| Crystal | Symmetry | System | Theory | Result |
|---|---|---|---|---|
| AlCoCu | #107 | -3.6% uniaxial deformation along [110], cell otherwise fixed | r2SCAN | electronic DOS in a window of about ±0.2 eV centered on the Fermi energy 0.431 states/eV per atom; average v_F 4.364 10⁵ m/s; intraband plasma frequency ω_p (isotropic average) 4.685 eV; (ρλ)_avg over directions 11.22 10⁻¹⁶ Ω m²; total energy per atom referenced to zero strain 16.57 meV per atom; uniaxial normal stress (compression negative) -13.25 GPa |
| delafossite CuAlO2 | R-3m | - | HISS | calculated lowest direct bandgap 4.648 eV |
| ordered In0.25Ga0.75Sb | #25 | - | r2SCAN | mass density 5.547 g/cm^3; ⟨d_NN⟩ 2.678 angstrom; a 4.405 angstrom; length of lattice vector b 8.826 angstrom; length of lattice vector c 6.245 angstrom; Sb–neighbour distance averaged over the 4 closest atoms 2.703 angstrom |
| Ag2NiSn2 | #187 | with the lattice vectors of NiCu2Sn2 | LDA | electronic DOS in a window of about ±0.2 eV centered on the Fermi energy 0.259 states/eV per atom |